| crystal | functional | segregation energy per defect [eV] | γ$_{GB}$ [J/m²] | GB expansion e$_{GB}$ [Å] | area-specific resistance [fΩ m²] |
|---|---|---|---|---|---|
| C-doped Cu Σ3(110) twist GB (interstitial site 2) | DFT-r2SCAN | -0.55 | 0.49 | 0.372 | 0.519 |